First-principles data

## Rb3NbO8 (space group #121), keeping the K3NbO8 lattice
r2SCAN results
ε(0): 6.5

## HfVSb (space group #139)
HSE06 results
volume: 19.0 Å³ per atom

## Ge2SnSiO8 (space group Pmmm), +2% uniaxial strain along [001]
r2SCAN results
longest center-to-vertex distance in the O coordination polyhedron: 2.055 Å
average lateral strain: -0.168 %

## Cs2NaFeI6 (space group #164)
PBEsol results
magnetization M: 0.45 μB per atom

## BaPdGa (space group #14), keeping the CaPdGa lattice
PBEsol results
mean density of states in a window of roughly ±0.4 eV centred on EF: 0.530 states/eV per atom

## Xe (space group #166), external pressure of 4 GPa
optB88-vdW results
volume: 41.7 Å³ per atom

## ZrPt7 (space group #139)
MACE-MPA-0 (machine-learned potential) results
bulk modulus B0: 230 GPa

## Hg5Se4Te (space group R3m), -1.5% biaxial strain in the (0001) plane
r2SCAN results
lattice parameter a: 4.369 Å
c-axis lattice parameter: 55.05 Å
mass per unit volume: 7.918 g/cc
mean nearest-neighbour (NN) spacing: 2.680 Å
shortest Te–X distance (X in the first shell): 2.789 Å
longest center-to-vertex distance in the Te coordination polyhedron: 2.830 Å